* a-InGaZnO$_{4}$ (cooling rate 270 K/ps), O atom (neighbours Zn at 2.09 Å (which has 4 O), In at 2.11 Å (5 O), In at 2.19 Å (6 O), In at 2.22 Å (5 O); 2.65 Å from the defect) at an O vacancy (charge 0; the missing O was bonded to 2 In and 1 Ga; nearest metals Ga at 1.7 Å, In at 2.0 Å, In at 2.5 Å, Zn at 2.9 Å and In at 3.0 Å), 1 eV broadening, energy scale calibrated to ZnO's measured peak: r²SCAN with half a core hole (remark: such values missed their lab check; a learned potential made the glass) photon energy at which the O K-edge absorption cross section first reaches 0.25 Mb 530.98 eV, center of gravity of the O K-edge absorption from 528 to 548 eV 538.15 eV, 1st peak energy in O K-XANES (of 3 peaks) 533.7 eV, energy of the 2nd of 3 peaks in the O K-edge XANES 535.5 eV, O K-edge XANES peak position (peak 3 of 3) 539.8 eV
* a-InZnO (In:Zn = 2:1), O atom (neighbours Zn at 1.88 Å (which has 4 O), In at 2.09 Å (5 O), In at 2.13 Å (6 O); 3.49 Å from the defect) at an O vacancy (charge +2; the missing O was bonded to 3 In; nearest metals In at 2.1 Å, In at 2.5 Å, In at 2.8 Å, Zn at 3.0 Å and Zn at 3.3 Å), 1 eV broadening, energy scale calibrated to ZnO's measured peak: LAK with a full core hole on r²SCAN geometries (remark: such values missed their lab check; a learned potential made the glass; includes a lasting rearrangement of the glass) photon energy at which the O K-edge absorption cross section first reaches 0.25 Mb 531.19 eV, center of gravity of the O K-edge absorption from 528 to 548 eV 538.26 eV, 1st peak energy in O K-XANES (of 4 peaks) 533.2 eV, energy of the 2nd of 4 peaks in the O K-edge XANES 536.4 eV, O K-edge XANES peak position (peak 3 of 4) 540.9 eV, position of the 4th of 4 absorption peaks at the O K edge 545.5 eV
* amorphous In-Ga-Zn oxide (In:Ga:Zn = 3:2:1), O atom (neighbours Ga at 1.80 Å (which has 5 O), Zn at 2.03 Å (5 O), In at 2.11 Å (6 O)), defect-free, quenched sample 2, 1 eV broadening, energy scale calibrated to ZnO's measured peak: r²SCAN with half a core hole (remark: such values missed their lab check; a learned potential made the glass) photon energy at which the O K-edge absorption cross section first reaches 0.25 Mb 532.07 eV, center of gravity of the O K-edge absorption from 528 to 548 eV 538.99 eV, 1st peak energy in O K-XANES (of 3 peaks) 534.3 eV, energy of the 2nd of 3 peaks in the O K-edge XANES 540.3 eV, O K-edge XANES peak position (peak 3 of 3) 543.3 eV
* a-InGaO (In:Ga = 1:2), O atom (neighbours Ga at 1.87 Å (which has 5 O), Ga at 2.06 Å (5 O), In at 2.24 Å (5 O), In at 2.51 Å (6 O)), defect-free, quenched sample 5, 1 eV broadening, energy scale calibrated to ZnO's measured peak: r²SCAN with a full core hole (remark: such values missed their lab check; a learned potential made the glass) photon energy at which the O K-edge absorption cross section first reaches 0.25 Mb 532.26 eV, center of gravity of the O K-edge absorption from 528 to 548 eV 538.27 eV, 1st peak energy in O K-XANES (of 3 peaks) 533.9 eV, energy of the 2nd of 3 peaks in the O K-edge XANES 535.8 eV, O K-edge XANES peak position (peak 3 of 3) 537.5 eV
* a-InGaO (In:Ga = 1:5), random O atom, defect-free: LAK with a full core hole on r²SCAN geometries (remark: such values missed their lab check; a learned potential made the glass) O K-edge XAS onset energy averaged over 64 sites (at a cross section of 0.25 Mb, broadened by 1 eV, aligned to the experimental ZnO peak) 532.55 eV, O K-edge onset (σ = 0.25 Mb, 1 eV broadening, calibrated to expt. ZnO peak, min. of 64 sites) 530.79 eV, highest O K-edge XAS onset energy among 64 sites (at a cross section of 0.25 Mb, broadened by 1 eV, aligned to the experimental ZnO peak) 533.19 eV, standard deviation (1σ) of the O K-edge absorption onset over 64 sites 0.49 eV, O K-edge onset for O bonded to 3 Ga (σ = 0.25 Mb, 1 eV broadening, calibrated to expt. ZnO peak, avg. of 37 sites) 532.74 eV, site-averaged oxygen K-edge X-ray absorption onset for the 21 atoms bound to 1 indium and 2 gallium (taken at 0.25 Mb after 1 eV broadening and calibration to the experimental peak of ZnO) 532.33 eV
* amorphous In-Ga-Zn-O (In:Ga:Zn = 3:1:2), O atom (neighbours Zn at 1.91 Å (which has 4 O), Zn at 1.92 Å (4 O), In at 2.07 Å (5 O)), defect-free, quenched sample 5, 1 eV broadening, energy scale calibrated to ZnO's measured peak: LAK with a full core hole on r²SCAN geometries (remark: such values missed their lab check; a learned potential made the glass) photon energy at which the O K-edge absorption cross section first reaches 0.25 Mb 531.47 eV, center of gravity of the O K-edge absorption from 528 to 548 eV 538.36 eV, 1st peak energy in O K-XANES (of 2 peaks) 536.4 eV, energy of the 2nd of 2 peaks in the O K-edge XANES 539.4 eV
* a-InGaO (In:Ga = 3:1), O atom (neighbours Ga at 1.85 Å (which has 4 O), Ga at 1.88 Å (5 O), In at 2.30 Å (6 O), In at 2.44 Å (6 O)), defect-free, quenched sample 8, 1 eV broadening, energy scale calibrated to ZnO's measured peak: LAK with a full core hole on r²SCAN geometries (remark: such values missed their lab check; a learned potential made the glass) photon energy at which the O K-edge absorption cross section first reaches 0.25 Mb 532.62 eV, center of gravity of the O K-edge absorption from 528 to 548 eV 538.92 eV, 1st peak energy in O K-XANES (of 4 peaks) 534.2 eV, energy of the 2nd of 4 peaks in the O K-edge XANES 538.2 eV, O K-edge XANES peak position (peak 3 of 4) 540.5 eV, position of the 4th of 4 absorption peaks at the O K edge 545.9 eV